Computed values

With r2SCAN, we obtain for Cu2 Sn1 Te3 (#44) a volume of 28.7 Å³/atom.
With HSE06, we obtain for Al1 Ca2 Si1 (#38) a calculated band gap of 0.00 eV.
Calculations on C4 Cd1 N4 Pb1 S4 (#5) with r2SCAN (remark: doubtful: it relaxed to a cell whose proportions differ from the given one's by over 8%) yield a formation energy of 0.04 eV/atom.
Calculations on Au3 Ga2 Sr1 (#191) with r2SCAN yield a density of 10.97 g/cm³, a mean distance to the nearest neighbour of 2.781 Å, a lattice constant a of 5.957 Å, a lattice constant c of 4.030 Å and a mean distance from the Au site to its 8 nearest neighbours of 2.814 Å.